1. BaSe3 (P-421m): vdW-DF-cx total magnetic moment per atom 0.00 μB/atom
2. A15 Zr3Sn (Pm-3n): r2SCAN total magnetic moment per atom 0.25 μB/atom
3. monoclinic NbBi2Ba3O9 (C2/m): r2SCAN+rVV10 total magnetic moment per atom 0.00 μB/atom
4. CoZn3 (I4/mmm): r2SCAN total magnetic moment per atom 0.26 μB/atom
5. tetragonal Be2TeS (I-42d): HSE06 total magnetic moment per atom 0.00 μB/atom
6. Mg4CdSe5 (I-4): r2SCAN total magnetic moment per atom 0.00 μB/atom
7. LaGa2H2 (P-3m1): r2SCAN total magnetic moment per atom 0.00 μB/atom
8. rhombohedral InBi3Te6 (R3m): HSE06+D3 total magnetic moment per atom 0.00 μB/atom